| formula | space group | system | functional | volume per atom [Å^3/atom] |
|---|---|---|---|---|
| La6 N4 S1 Se1 | C2/m | - | HISS | 20.9 |
| Ga1 In1 P1 Sb1 | R3m | - | DFT-r2SCAN | 27.4 |
| Au3 Br6 Cs1 K2 | C2/m | - | DFT-PBEsol | 47.4 |
| La2SrIn | P4/mmm | - | DFT-PBEsol | 34.8 |
| C1 Ge6 Si1 | R3m | uniaxially strained by +0.5% along [0001] | r2SCAN+rVV10 | 19.6 |
| Au1 O1 | I4₁/a | - | DFT-PBEsol | 14.0 |
| Ni1 Pd1 V4 | Cmmm | ε_biax = -1.5% in the (001) plane | DFT-PBEsol | 12.6 |
| Ti2Nb5 | R-3m | - | BEEF-vdW | 17.9 |
| Ge3 Se8 Te1 | R3̄m | - | rVV10 | 25.0 |
| Cs1 F1 H2 Sr1 | P4/mmm | at 0.5 gigapascals | r2SCAN+D3(BJ)-ATM | 21.7 |
| F6 Sc1 Tl1 | R3̄ | uniaxially strained by +2.4% along [0001] | vdW-DF2 | 15.3 |
| Br1 H1 I1 Y1 | P6₃mc | uniaxially strained by -1% along [0001] | r2SCAN+D3(BJ) | 24.2 |